Computed values

| Crystal | Symmetry | Case | Method | Remark | out-of-plane strain normal to (0001) [%] |
|---|---|---|---|---|---|
| α-titanium | - | -0.8% biaxial strain in the (0001) plane | PBEsol | - | 0.731 |
| dolomite CaMgC₂O₆ | - | -1% biaxial strain in the (0001) plane | PBEsol | - | 1.141 |
| beta-SrCN2 | R-3m | +1.6% biaxial strain in the (0001) plane | PBEsol | - | -1.049 |
| β-molybdenum diboride | - | +0.5% biaxial strain in the (0001) plane | PBEsol | - | -0.244 |
| rhombohedral ordered In₀.₅Al₀.₅N | R3m, no. 160 | +1.6% biaxial strain in the (0001) plane | PBEsol | - | -0.815 |
| trigonal GaBPSb | P3m1, no. 156 | +1.5% biaxial strain in the (0001) plane | PBEsol | doubtful | -0.318 |
| ZnO (zinc oxide) | - | +1.5% biaxial strain in the (0001) plane | PBEsol | - | -1.587 |
| rhombohedral GaBAs₂ | R3m, no. 160 | +0.8% biaxial strain in the (0001) plane | r2SCAN | - | -0.261 |
| H-phase Ti₂CS | - | +2% biaxial strain in the (0001) plane | PBEsol | - | -1.154 |
| bulk Janus 2H-MoSSe | - | -1% biaxial strain in the (0001) plane | rev-vdW-DF2 | - | 0.453 |
| hexagonal lanthanum oxide | P3̄m1, no. 164 | +1.2% biaxial strain in the (0001) plane | PBEsol | - | -1.565 |
| rhombohedral AlBAs₂ | R3m, no. 160 | -0.8% biaxial strain in the (0001) plane | PBEsol | - | 0.311 |